first transition state in the aqueous cleavage of the B-O bond of B(OH)2-OSi(OH)3 (a cluster model of borosilicate glass) by OH⁻, no further explicit waters, etchant at 1 mol/L, associative path; at this point: B-O forms and H transfer | ωB97M-V/SMD//B3LYP-D4 | B-O Wiberg bond order (bond to the leaving group): 0.90 | intrinsic atomic orbital charge on the central B: 0.92 e | intrinsic atomic orbital charge on the leaving O: -0.91 e | B-O Wiberg bond order (forming bond): 0.31
third intermediate in the aqueous cleavage of the B-O bond of B(OH)2-OSi(OH)3 (a cluster model of borosilicate glass) by HF, 1 further explicit water, etchant at 1 mol/L, associative path; at this point: adduct | ωB97M-V/SMD//B3LYP-D4 | B-O Wiberg bond order (bond to the leaving group): 0.48 | intrinsic atomic orbital charge on the central B: 0.98 e | intrinsic atomic orbital charge on the leaving O: -0.79 e | B-F Wiberg bond order (new bond): 0.74